Calculated properties

Al3Ga2InN6 (P3m1), -2.4% biaxial strain parallel to (10-10) by PBE -> V/N 11.5 A^3/atom